VRu [Cmmm] by HISS -> theoretical band gap 0.00 eV; vs lab value: VRu (CsCl type, Pm-3m): band gap 0 eV (a metal, no gap)